Calculated properties

[TASK on r2SCAN geometries] cubic SrTiO3 (Pm-3m) with Zr on 12.5% of the Ti sites (2.1×10²¹ cm⁻³), periodic array of neutral dopants, at the undoped r2SCAN lattice, no spin-orbit coupling (remark: not checked against measurements; forms that distort the whole host were lower): conduction band velocity normalized to the undoped band's at the level one electron per dopant would reach (corrected for the dopant array's band folding) = 0.98, spectral weight of the unfolded conduction band at the hypothetical EF for n = N_dopant = 95 %, Zr-projected weight of the conduction band at the EF expected for one electron per dopant = 4.1 %, site-projected conduction-band weight (replaced atom, before doping, at the level reached with one electron per dopant) = 12 %
[r2SCAN meta-GGA] single interstitial Ni atom in a-SiBCN:H with 8% H, total cell charge 0, mean over cells of the lowest-energy site (remark: this method missed its lab check; the glass is a bond-switching model; the guest binds to a flaw of the glass in some cells): shortest interatomic distance from Ni = 1.95 Å
[BEEF-vdW on rescaled rev-vdW-DF2 geometries] S diffusion into the Si-terminated NiSi2(111) surface, S coverage 2.0 atoms/nm², from the most stable surface site to the most stable subsurface site up to 2.58 Å deep (remark: not checked against measurements; the saddle leads to a state with a displaced host atom): overall energy barrier without zero-point correction = 3.88 eV
[LAK on r2SCAN geometries] anatase-phase TiO2 (space group I41/amd) with 6.25% of the Ti atoms replaced by Ta (1.8×10²¹ cm⁻³), without spin-orbit coupling, periodic arrangement of neutral dopant atoms, undoped bulk r2SCAN cell dimensions (remark: the same calculation in HSE06 missed its lab check): rigid-band electron optical effective mass of the undoped host at equal carrier density = 1.14 mₑ, unscreened free-carrier plasma energy from rigid filling of the undoped host's conduction bands to the same electron concentration = 1.49 eV
[TASK on r2SCAN geometries] SiGe (F-43m) with S on 6.25% of the Ge sites (1.5×10²¹ cm⁻³), ordered alloy, periodic array of neutral dopants, at the undoped r2SCAN lattice, no spin-orbit coupling (remark: not checked against measurements; its carriers are neither clearly free nor bound): change in VBM energy due to doping, with the host atom cores as reference = -0.213 eV, retained spectral weight at the valence band maximum (VBM) = 92 %, VBM weight on S = 2.9 %
[RPBE//r2SCAN+rVV10] 2×1 (001) surface of Ge with its top layer made of Si and covered by H, reaction H* + H* → H2(g) (recombinative desorption) at neighbouring atoms of two dimers in one row (Si-H and Si-H), slab model with a 2.56 nm² lateral cell (remark: r2SCAN+rVV10 missed its lab check on barriers): activation energy Ea = 2.11 eV, reverse activation barrier measured from the adsorbed final state = 0.03 eV, effective energy barrier including the desorption step (largest climb from any state to any later state) = 2.11 eV
[r2SCAN+rVV10] Pb single atom + V_S(top) + V_S(bottom), nearest pair, in free-standing 1T-HfS2 monolayer, activated state for permeation through the membrane (remark: the spin state depends on the k-mesh): Hirshfeld spin moment of Pb = 0.00 μ_B, total magnetisation = 2 μ_B
[r2SCAN+rVV10//rev-vdW-DF2] the reaction HCOOH* → CHOH* + O* on Mo(110) precovered with 4.5 N(CH3)2 per nm², 1.12 nm² cell (remark: the same calculation in rev-vdW-DF2 missed its lab check on clean surfaces' barriers; the layer rearranges into a higher form than its reference, and a lower one may exist; any barrier to entering the layer is left out): TS energy vs. gas-phase reactant = -0.87 eV
[RPBE on r2SCAN geometries] titanium silicide (TiSi2) in Cmcm, Ru_Ti center (remark: not checked against measurements): Ru impurity formation energy, referenced to bulk Ru and bulk Ti = 1.80 eV
[a mean-field microkinetic model on rev-vdW-DF2 (worse than guessing on published processes)] thermal ALD of Rh on Rh(111) from Rh(MeCp)(chd), then O2, then NH3, doses: 10 Pa for 2 s then 100 Pa for 10 s then 100 Pa for 10 s, with 5 s purges, chd: 1,3-cyclohexadiene (remark: this model missed its lab check; depends on steps whose barriers are unknown; the model has no sink for the precursor's carbon, so any that stays limits growth; the precursor may go on decomposing, so the real window may end far lower; the film may be impure): lowest deposition temperature within the ALD window, scanned from 50 to 400 °C = 150 °C
[DFT-LDA] Zr-doped wurtzite Al0.75Sc0.25N with Zr on 6.25% of cation sites and charge-compensating vacancies on 2.08% of cation sites, (0001)-oriented film at +1% biaxial strain, single Al32Sc12Zr3N48 special quasirandom structure, lowest unconstrained polarization-switching path found for 48 formula units (remark: not checked against measurements): ferroelectric switching barrier = 42.0 meV per formula unit
[r2SCAN meta-GGA] 4H-SiC, nearest-neighbor B_C–Ge_Si pair, 4H phase, charge state -1, on the C site coordinated by 4 Si at 1.89 Å and the Si site coordinated by 4 C at 1.89 to 1.90 Å (remark: such values missed their lab check; the frozen core may make Si's shifts 10 to 20% too large): Si 2p binding-energy shift from the defect-free crystal in the initial-state approximation (average of 3 atoms 2.4 Å from the defect center) = -1.10 eV, Si 2p binding energy shift relative to defect-free bulk in the initial-state approximation (single atom 3.0 Å from the defect centre) = -0.39 eV, Si 2p binding-energy shift from the defect-free crystal in the initial-state approximation (average of 2 atoms 3.2 Å from the defect center) = -0.39 eV, Si 2p binding-energy shift from the defect-free crystal in the initial-state approximation (average of 2 atoms 3.9 Å from the defect center) = -0.41 eV
[PBEsol on r2SCAN+rVV10 geometries] a free-standing (-111) film of 6 cation layers cut from monoclinic (P21/c) ZrO2, 2×1 cell, bare, doped with 1 Si for Zr per 89 Å² cell, dopants in the outermost cation layer (remark: the same calculation in r2SCAN+rVV10 missed its lab check): E_seg(Si) relative to a mid-film site (negative means segregation is preferred) = -1.306 eV per Si
[r2SCAN on r2SCAN+rVV10 geometries] clean AlN(10-10) surface, surface N atom (bonded to 4 Al; 0.1 Å below the adsorbate-free surface's top heavy atom) beside reacted MoF6 (split into F4Mo (on Al and N) and 2 × F (on Al)), adsorbed at a surface density of 1.08 × 10¹⁴ per cm² (remark: other products may be lower): Bader effective charge of nitrogen in the ground state = -2.38 e, QTAIM charge of N in the presence of the core hole, including the hole's charge = -1.75 e
[ωB97M-V/SMD//B3LYP-D4] aqueous-phase oxidation of the Si-Si bond of SiF3-Si(GeH3)3 (SiGe cluster model) by PAA, stepwise oxidative pathway, 1 M etchant, 3 added explicit waters (remark: this method missed its lab check; the change with temperature is unreliable): Δ‡G at 80 °C (greatest increase from the reactants or any preceding local minimum) = 59.2 kJ mol⁻¹, log10 of the Eyring rate constant per bond (s⁻¹) at 80 °C and 1 M etchant = 4.1
[ωB97X-D3(BJ)] gaseous Ga(CH3C(O)O)F2: μ_tot = 4.73 D
[r2SCAN+rVV10] perovskite SrZrO3 with 2 substitutional N_O and 1 V_O in 8 formula units, lowest-energy configuration found, zero stress, space group P1, pseudocubic axes with a ≤ b ≤ c (remark: not checked against measurements; the cell is polar, so this may be a frozen ferroelectric's response; includes local shifts around the defects): ionic polarisation (point-charge model, formal valences) = 3.9 μC/cm2
[r2SCAN meta-GGA] polar orthorhombic (Pca21) HfO2 with Y on 9.38% of the cation sites and V on 9.38% of the cation sites, stress-free, one quasi-random Hf26Y3V3O64 cell, lowest unconstrained path found for polarization reversal in 32 formula units (remark: not checked against measurements; the path passes a structure below both polar states): ferroelectric switching barrier = 21.3 meV per formula unit
[r2SCAN+rVV10] hydrogenated silicon-rich silicon nitride (SRN, a-SiN:H, H atomic fraction 13%) represented by Si52N56H16, one NH3 molecule, at one cell's bottleneck, in a ring of 10 Si and 6 N atoms, centred 1.33 Å from the nearest atom of the undisturbed glass, closest contact H to H 1.65 Å (remark: not checked against measurements; the glass is a bond-switching model; for the intact gas, which may also react with the glass; a lower path may be missing): permeation activation energy EP (maximum along the most favorable pathway through the glass, measured from the free gas) = 1.80 eV, overall diffusion barrier along the optimal minimum-energy path (MEP) through the glass, referenced to the lowest-energy site = 2.28 eV, ΔZPE (permeation barrier) = 0.15 eV
[ωB97X-D3(BJ)] bimolecular gas-phase exchange NiCl2 + SiH2I2 → NiClI + SiH2ClI: Ni-I distance (new bond, first product) = 2.37 Å, first-product Mayer bond order for the newly created Ni–I bond = 1.31, Hirshfeld charge of Ni in the first product = 0.34 e, distance between the newly bonded Si and Cl atoms in the second product = 2.04 Å, MBO(Si–Cl) for the new bond in the second product = 1.18, Hirshfeld partial charge q(Si) in the second product = 0.30 e
[rev-vdW-DF2] alpha-cristobalite SiO2 (101) surface carrying 4.9 × 10¹⁴ single silanols/cm², band of the rock of CH3 bonded to N (mixed with the antisymmetric deformation of CH3 bonded to N; Si-N stretch of N bonded to two C and Si; the highest in wavenumber of 4 such; one mode per cell) at the reacting site after the step Hf-O-H* + SiH(NMe2)3 → Hf-O-SiH(NMe2)2* + HNMe2 (earlier: HfCl4 binds at O-H and loses Cl as HCl, then H2O replaces the grafted group's Cl with OH, releasing HCl (three times)), computational cell 1.6 nm² in area (remark: such values missed their lab check in r2SCAN+rVV10; the product may have lower forms): harmonic vibrational wavenumber ν̃ = 1292 cm⁻¹
[r2SCAN+rVV10//rev-vdW-DF2] CH3OH* + F* -> CH3O* + HF* on Pt (111) (remark: the same calculation in rev-vdW-DF2 missed its lab check; a lower minimum lies just before the saddle): activation energy Ea (reference: reactants adsorbed separately) = 0.05 eV
[r2SCAN on r2SCAN+rVV10 geometries] bare monoclinic HfO2(001), Ge atom (bonded to 4 H) of intact adsorbed GeH4, coverage 0.95 per nm² (remark: the surface is metastable, as it has a lower form; at best metastable, as a reacted form is lower): Bader effective charge of germanium in the ground state = 1.33 e, QTAIM charge of Ge in the presence of the core hole, including the hole's charge = 1.37 e, gain in QTAIM electron population of the adsorbate due to the core hole (exaggerates the charge transfer) = 0.16
[r2SCAN meta-GGA] amorphous In-Ga-Zn oxide (In:Ga:Zn = 3:2:1), In atom (bonded to 5 O; 2.64 Å from the defect) at interstitial H (charge -1; as a hydroxyl; nearest metals In at 2.6 Å, Ga at 2.6 Å, In at 2.6 Å, In at 2.6 Å and Ga at 2.9 Å) (remark: not checked against measurements; a learned potential made the glass; it may ionize in a larger cell; metals trap two of the electrons, and in HSE06 such forms are almost never as stable as charge +1; without the cell's charged background, about 0.2 eV higher per unit of positive charge; with the core hole its sign may differ): In 1s binding energy shift without final-state effects, relative to the In average in the defect-free film = -0.05 eV, defect-induced initial-state shift in the In 1s binding energy of the same atom = 0.08 eV